First-principles data

| Formula | Case | Method | Remark | Transition-state energy (relative to the separated reactants) [eV] | Activation barrier (from the adsorbed state) [eV] | Shift of the transition-state energy by the inhibitor (inhibited less uninhibited surface, each at its best site) [eV] | Reaction energy (from the separated reactants to the adsorbed products) [eV] |
|---|---|---|---|---|---|---|---|
| methylated amorphous SiO2 (a model of SiOCH), with 2.8 Si-CH3 and 1.4 OH per nm² | reaction O-H* + Ru(tmm)(CO)3 → O-Ru(CO)3(tmm·H)* (Ru(tmm)(CO)3 = tricarbonyl(trimethylenemethane)ruthenium) at a full inhibitor layer of acetic acid (bound by AcOH + OH* → C2H3O2* + H2O; 0.7 per nm²), 1.45 nm² cell | optB88-vdW//r²SCAN+rVV10 | not checked against measurements; one patch of a glass that a learned potential made; the slab may have a lower form | 1.85 | 2.53 | 1.63 | 0.89 |